Calculated properties

Crystal; System; Theory; Remark; Reacting H-Cl distance at the transition state [Å]; Reacting Mo-O distance at the transition state [Å]; Reacting O-H distance at the transition state [Å]; Reacting Mo-Cl distance at the transition state [Å]
a-SiO2 (4.1 OH/nm²); "reaction [C4H10O2Si]H* + MoO2Cl2 → [C4H10O2Si]MoO2Cl* + HCl at a full inhibitor layer of butyltrihydroxysilane (bound by Si(nBu)(OH)3 + H* → SiC4H11O2* + H2O; 2.8 per nm²), less one molecule per cell,, 1.45 nm² cell"; r²SCAN+rVV10; "an unconfirmed saddle; one patch of a glass that a learned potential made; the slab has a lower form"; 1.46; 2.00; 1.32; 2.89